Pb<sub>3</sub>Ta<sub>4</sub>O<sub>13</sub> (space group #160) by HSE06, of the electrons alone, at long wavelengths => Δn 0.087, optical index n 2.202
BaSr3Cu8O16 (space group Cmmm) by DFT-r2SCAN => formation energy per atom -1.44 eV per atom
KNbO<sub>3</sub> (space group #194) by DFT-r2SCAN => magnetization M 0.00 μB per atom
scheelite-type SmAsO<sub>4</sub> by DFT-r2SCAN => mass per unit volume 6.52 g cm⁻³, decomposition energy ΔE<sub>d</sub> (compound minus competing phases) -262 meV per atom
Rb<sub>2</sub>(BF<sub>4</sub>)(HF<sub>2</sub>) (space group #160) by r²SCAN+rVV10 => atomic volume 16.9 Å3/atom
Rb<sub>2</sub>S<sub>2</sub> (space group #189) by r²SCAN+rVV10 => magnetization M 0.00 μB per atom
LiAgNb<sub>2</sub>O<sub>6</sub> (space group #148) by r²SCAN+rVV10 => formation energy per atom -2.45 eV per atom
Zr2Ti2Cu3 (space group P6/mmm) by DFT-PBE => atomic volume 16.1 Å3/atom
SrRhBi<sub>3</sub> (space group #107) by DFT-r2SCAN => formation energy per atom -0.39 eV per atom
Ba(SCN)<sub>2</sub> (space group #15) by DFT-r2SCAN => static ε<sub>r</sub> 7.0
Ho<sub>5</sub>Ru<sub>2</sub>Cu<sub>3</sub> (space group #166) by PBEsol, at 300 K with vibrations => finite-temperature volume V at 300 K (DFT-PBEsol, vibrations included) 19.20 Å3/atom
NaLiS (space group #129) by DFT-HSE06 => formation energy per atom -1.32 eV per atom
Ti<sub>2</sub>AuIn (space group #139) by DFT-r2SCAN => calculated energy gap 0.00 eV
Na<sub>3</sub>AsS<sub>4</sub> (space group #31) by DFT-r2SCAN (remark: without LO-TO splitting) => ω<sub>max</sub>(Γ) 421 cm-1
Sr<sub>2</sub>PtZnGe<sub>2</sub> (space group #59) by r²SCAN+rVV10 => formation energy per atom -0.74 eV per atom
InOI (space group #59) by DFT-r2SCAN => average in-plane hole effective mass (r2SCAN) 0.67 m0